r2SCAN+rVV10 on r2SCAN geometries gives the recoil ejection of F from the surface of α-Al₂O₃(0001) originally bare, then O → 2 F substitution at 0.7 per nm² (F atom 2.33 Å below the topmost atom, with 3 F-Al bonds to the surface, recoil along the outward surface normal, 1.37 nm² cell, 0 K) (remark: not checked against measurements) a frozen-geometry removal energy E_rem of neutral F of 7.99 eV.

LAK on r2SCAN geometries predicts that an O atom (bonded to 4 In; 3.14 Å from the defect) at an O vacancy (charge +2; the missing O was bonded to 3 In and 1 Ga; nearest metals Ga at 2.0 Å, In at 2.3 Å, In at 2.7 Å, In at 2.8 Å and In at 3.1 Å) in a-InGaO (In:Ga = 3:1) (remark: such values missed their lab check; a learned potential made the glass) has a ¹⁷O quadrupolar coupling constant C_Q of 1.99 MHz.

rev-vdW-DF2 predicts that an ordered monolayer of the aminosilane C14H16F17NSi (O-H* + R-SiMe2(NMe2) → O-SiMe2R* + HNMe2, R = 1H,1H,2H,2H-perfluorodecyl) on α-quartz SiO2(10-10) with 7.6 vicinal silanols per nm² (2.55 × 10¹⁴ molecules/cm², 2 per cell) (remark: not checked against measurements) has an average reaction energy per adsorbate (uncoated surface and gas as reference, negative = favourable) of -1.16 eV and an energy change per unit area on reaction of the gas with the uncoated surface (negative if energy is released) of -2.9 eV/nm².

PBEsol predicts that (Sr, Nb) co-doped monoclinic ZrO₂ (P21/c) with 6.25% Sr and 12.5% Nb on the cation sites (relaxed lattice parameters and positions (zero stress), one Zr₂₆Nb₄Sr₂O₆₄ SQS, no configurational averaging) (remark: not checked against measurements) has a shortest lattice parameter of the pseudocubic cell of 5.143 Å, a bpc (apc ≤ bpc ≤ cpc) of 5.224 Å and a longest cell edge in the pseudocubic setting of 5.288 Å.

DD-RSH-CAM gives interstitial H in B-Nb2O5 (C2/c) (remark: a lower state may be missing; not checked against measurements) a transition level ε(0/+) measured down from the CBM of 0.74 eV and a transition level ε(-/0) measured down from the CBM of 0.19 eV.

DD-PBE0 on HSE06 geometries gives Mg on Hf's site next to N on O's site in monoclinic HfO2 (P21/c) (charge 0, spin 1/2, on the O site with 3 Hf at a mean 2.08 Å, about C1 symmetry, nucleus: O with 3 Hf at 2.03 to 2.12 Å, 2.63 Å from the atom with the most spin) a ¹⁷O isotropic hyperfine coupling constant of -13.9 MHz, an anisotropic ¹⁷O hyperfine coupling constant b (A∥ = a + 2b) of -6.38 MHz, an eQV_zz/h at the ¹⁷O nucleus of -0.67 MHz and a spin density integrated over the atom's Voronoi cell of 0.037 electrons.

LAK on r2SCAN geometries gives an H atom (neighbours Zn at 1.71 Å (which has 3 O), Zn at 1.73 Å (4 O); nearest O at 2.61 and 2.62 Å) at an O vacancy with one H 2.1 Å away (charge 0; as H on metal; the missing O was bonded to 4 Zn; the metals nearest to the vacant site are Zn at 1.9 Å, Zn at 2.0 Å, Zn at 2.1 Å, Zn at 2.4 Å and Zn at 2.7 Å) in a-InZnO (In:Zn = 1:5) (remark: not checked against measurements; a learned potential made the glass; it may ionize in a larger cell; this form is never the stable one in HSE06) a ¹H a_iso of 45.4 MHz, a smallest-magnitude eigenvalue of the ¹H hyperfine matrix of 43.7 MHz, a ¹H hyperfine coupling tensor principal component (intermediate in magnitude) of 43.9 MHz and a ¹H A-tensor principal value (largest by absolute value) of 48.5 MHz.

rev-vdW-DF2 predicts that the reaction TiI4* + Al* → TiI3* + AlI* on Al-terminated γ-TiAl(110) precovered with 17.5 Al per nm² (lateral cell area: 1.37 nm²) (remark: this method missed its lab check on clean surfaces' barriers; it binds differently on the clean surface; the clean surface's value is doubtful) has a transition-state energy relative to that on the clean surface, both referenced to the gas phase of -1.08 eV.

PBEsol gives a single Nb adatom at an A step (with a square microfacet) of Ir(111) (remark: the same calculation in r2SCAN+rVV10 missed its lab check on metal adatoms) an adatom binding energy at the foot of the step, relative to the free atom (negative if bound) of -9.368 eV.

ωB97M-V/SMD//B3LYP-D4 with 12 explicit outer waters gives the cathodic reaction of [Sn(C₆H₄O₂)(OH)₃(H₂O)]⁻ with 2 H⁺ and 2 e⁻ to give [Sn(C₆H₄O₂)(OH)]⁻ and 3 H₂O in aqueous media (ligand, in any protonation state: catecholate) (remark: the method's mean absolute error on like measurements is 0.19 V) a standard redox potential (vs. SHE) of 0.02 V.

HSE06 predicts that Wᵢ in zincblende GaAs (charge +3, spin 3/2, about Td symmetry, nucleus: W with 4 Ga at 2.69 to 2.70 Å and 6 As at 2.80 to 2.81 Å, part of the defect and with the most spin) (remark: transition-metal guests' couplings missed their lab check; the orbital term is left out, and may be large; the isotropic part lacks core polarization; in a test radical the isotropic part was over 25% off the all-electron value) has a ¹⁸³W anisotropic HFCC (A∥ − A_iso)/2 of 0.00 MHz.

r2SCAN+rVV10 gives a wurtzite Al₀.₆₇Sc₀.₃₃N(0001) capacitor with short-circuited Pt(111) electrodes (8 cation planes thick, ordered alloy with zigzag chains of the rarer cation, fcc Pt strained to fit the film, abrupt single-domain model, with Sc in place of all the outermost cations at its top interface, polarized away from the top interface, at the interface that the polarization points toward) (remark: not checked against measurements) a height of the first electrode layer above the film's outermost cations of 2.41 Å, an interface-plane rumpling on the electrode side of 0.12 Å, a Q_Bader/A of the electrode's nearer half of -5.18 e/nm², a mean Bader charge on the outermost nitrogen atoms of the film of -2.17 e and a maximum height of the film's N atoms above its outermost cation plane of -0.45 Å.

r2SCAN gives a free-standing [001] nanowire (d = 0.74 nm) of AlCu₃ (#59) (lattice setting a < b, 16 atoms per axial period, Al₄Cu₁₂, at 300 K, axial current, partitioned by projection on atom-centred spheres) a relative contribution of under-coordinated atoms to the ballistic conductance of 88.0 %.

r2SCAN on r2SCAN+rVV10 geometries gives an I atom (bonded to Hf, and to Co and Si of the surface; one of 2 alike) of intact adsorbed HfI4 on bare CoSi₂(111) slab whose topmost trilayer is Si–Co–Si (at a coverage of 0.91/nm²) (remark: at best metastable, as a reacted form is lower) a ground-state Bader charge of I of -0.34 e, a Bader charge on I in the core-hole state, including the charge of the hole of 0.02 e and a Bader electrons gained by the adsorbate upon core-hole creation (overestimates the charge transfer) of 0.74.

RPBE//r2SCAN+rVV10 predicts that the reaction SnBr3* + F* + HBr(g) → SnBr4* + HF(g) at a top Sn atom (originally bonded to 6 F) on (001)-oriented SnF₄ surface (A = 1.65 nm² per surface cell) (remark: not checked against measurements; a state may be metastable) has a ligand uptake energy (negative = exothermic) of -0.46 eV.

ωB97M-V/SMD//B3LYP-D4 gives the second transition state in the aqueous cleavage of the Ge-O bond of Ge(OH)3-OSiH3 (a cluster model of SiGe's oxide) by OH⁻ (2 further explicit waters, etchant at 1 mol/L, associative path; at this point: Ge-O breaks) a WBI(Ge–O_leaving) of 0.14, an intrinsic atomic orbital (IAO) charge on the Ge center of 1.74 e and an IAO partial charge of the leaving oxygen atom of -1.05 e.